Calculated properties

amorphous HfO2 with 6.7 OH per nm², MoCl5 adsorbed on a full inhibitor layer of 3-hexyne (bound by hexyne + H* → C6H11*; 2.5 per nm²), less one molecule per cell,, 1.19 nm² cell, gas at 10 Pa
functional: transition-state theory on optB88-vdW//r²SCAN+rVV10
remark: not checked against measurements; one patch of a glass that a learned potential made; with estimated vibrations
log10(equilibrium coverage) of the molecularly adsorbed species at 400 °C, as a fraction of sites and with reactions neglected: -3.9

amorphous MoO3 with 4.1 OH per nm² (a model of molybdenum's native oxide), reaction Si(nPr)(OMe)3 → Si(nPr)(OMe)2* + OMe* (Si(nPr)(OMe)3 = trimethoxy(propyl)silane), 1.46 nm² cell
functional: r²SCAN+rVV10
remark: this method missed its lab check on barriers; from a constrained structure, not a true saddle; one patch of a glass that a learned potential made
ΔE‡ (from the adsorbed state): 0.61 eV
E$_{TS}$ − E(separated reactants): -0.49 eV

the reaction Pt(Cp)* + H* → Pt* + CpH* on Si-terminated PtSi(011) (axes b < a < c)
functional: harmonic transition-state theory on optB88-vdW//rev-vdW-DF2
remark: the same calculation in rev-vdW-DF2 missed its lab check on barriers; only an estimate, as no saddle converged
log10 of the forward rate constant in site⁻¹ s⁻¹ at 200 °C and unit coverages: -0.9
log10 of the forward rate constant in site⁻¹ s⁻¹ at 300 °C and unit coverages: 1.8
log10 of the forward rate constant in site⁻¹ s⁻¹ at 400 °C and unit coverages: 3.7
log10 of the backward rate constant in site⁻¹ s⁻¹ at 300 °C and unit coverages: 3.0

amorphous In-Ga-Zn-O (In:Ga:Zn = 2:1:1), O atom (bonded to 3 In and 1 Ga; 2.78 Å from the defect) at an O vacancy holding one H (charge +1; as H on metal; the missing O was bonded to 3 In and 1 Zn; nearest metals In at 1.9 Å, In at 2.2 Å, In at 2.3 Å, Ga at 3.5 Å and Zn at 3.5 Å)
functional: r²SCAN
remark: such values missed their lab check; a learned potential made the glass; includes a lasting rearrangement of the glass
¹⁷O quadrupolar coupling constant C_Q: 2.55 MHz
asymmetry parameter η of the electric field gradient tensor: 0.62

Lu$_{3}$NiGa$_{5}$ in P$\bar{6}$2m, r2SCAN-optimized geometry
functional: HSE
v$_{F}$ (Fermi-surface average): 6.08 ×10⁵ m/s

wurtzite GaN, complex formed by magnesium replacing gallium and a vacancy on the gallium sublattice ($\mathrm{Mg_{Ga}}$–$\mathrm{V_{Ga}}$), charge -1, spin 3/2, about C1 symmetry, nucleus: Ga with 4 N at 1.93 to 1.95 Å, 3.85 Å from the atom with the most spin
functional: HSE
⁶⁹Ga quadrupole coupling constant: 10.7 MHz
η$_{Q}$: 0.16
net unpaired spin inside the atomic Voronoi polyhedron: -0.004 electrons
N$_{s}$↑ − N$_{s}$↓ in the atom's PAW sphere: -0.006 electrons
atomic p spin population ρ$_{p}$ (PAW sphere): -0.010 electrons
d-projected spin magnetization within the atom's PAW sphere: 0.009 electrons

threefold-coordinated Si with two O and one Si neighbours and an unpaired dangling bond, near the SiO$_{2}$/Si(001) interface (model 2), 0.9 Å into the amorphous SiO2 from interface 1, total charge 0, reaction: Si-H → bare Si + H in a nearby bond
functional: RPBE
remark: one path at one site in one model; the same calculation in HSE06 missed its lab check
reaction energy, ΔE: 2.52 eV

tetragonal rutile SnO$_{2}$, complex formed by chlorine replacing oxygen and a vacancy on the oxygen sublattice ($\mathrm{Cl_{O}}$–$\mathrm{V_{O}}$), in the lowest-lying minimum on its diffusion path
functional: r²SCAN
remark: a rival form or path lies close; not checked against measurements
algebraically smallest eigenvalue of P$_{ij}$, the elastic dipole tensor, in the +3 charge state with E$_{F}$ at the valence-band edge (positive if the crystal expands): 9.0 eV
intermediate principal value of the elastic dipole tensor (positive = expansive) for charge state +3, Fermi level at the VBM: 16.6 eV
largest eigenvalue of the defect force-dipole tensor at charge +3, with the Fermi level at the valence band edge (positive when the defect expands the lattice): 22.0 eV

O at the Σ9 (221)[1$\bar{1}$0] symmetric tilt grain boundary in fcc Rh, interstitially segregated, 4.62 solute atoms per square nanometre
functional: r²SCAN + Landauer transport
remark: this method missed its lab check on pure metals' clean boundaries; the solute changed the boundary's structure; may not be converged
added area-specific resistance vs. the undoped boundary: 0.148 fΩ m²
specific resistance: 0.552 fΩ m²
average electron reflection coefficient: 55.5 %
specific Landauer conductance (per unit area): 1.005 ×10¹⁵ S/m²

low-density a-InGaZnO$_{4}$ model with ρ = 4.75 g·cm⁻³, Ga atom (with a share of the trapped electrons; neighbours O at 1.84, 1.93 and 1.95 Å; nearest metal Zn at 2.40 Å; 3.74 Å from the defect) at an O vacancy holding one H (charge -1; as H on metal; the missing O was bonded to 1 Ga and 3 Zn; nearest metals Ga at 1.7 Å, Zn at 1.8 Å, Zn at 2.1 Å, Ga at 3.7 Å and In at 3.7 Å)
functional: LAK ΔSCF on r²SCAN geometries
remark: not checked against measurements; a learned potential made the glass; it may ionize in a larger cell; metals trap two of the electrons, and in HSE06 such forms are almost never as stable as charge +1; without the cell's charged background, about 0.2 eV higher per unit of positive charge
Ga 2p BE shift vs. mean Ga BE of the defect-free film: -0.97 eV

ZnO:Sr (P63mc, [Sr] = 1.2×10²¹ cm⁻³, 2.78% of Zn sites), periodically repeated neutral dopants, lattice constants fixed at the undoped r2SCAN values
functional: r²SCAN
remark: not checked against measurements
⟨Δa/a⟩ expected on full cell relaxation: 0.528 %
relative change in lattice parameter c on relaxing the cell: 0.385 %
strain normal to the c axis if the cell were allowed to relax: 0.599 %
Δa/a per unit doping concentration: 4.49 Å3
calculated bandgap variation arising from impurity-induced lattice strain alone: -0.021 eV

W(110) (bare) against a-Si$_{3}$N$_{4}$ terminated by NH$_{2}$ at 4.3 per nm² and NH at 4.3 per nm², initial uptake of HfCl4 after the inhibitor 1,2,4-triazole (100 Pa; a layer with a one-molecule gap in each cell wherever it stays), p$_{precursor}$ = 10 Pa
functional: transition-state theory on optB88-vdW//r²SCAN+rVV10 (no better than guessing on published processes)
remark: r2SCAN+rVV10 missed its lab check on sticking probabilities; first steps on ideal surfaces, not a film's selectivity; one patch of a glass that a learned potential made; the slab has a lower form; this approach missed its lab check on selectivity; uptake on Si3N4 may be too high; uptake on W(110) may be too high
log10(R_W(110)/R_Si$_{3}$N$_{4}$) for uptake at 150 °C: 0.0
log10(R_W(110)/R_Si$_{3}$N$_{4}$) for uptake at 250 °C: 0.0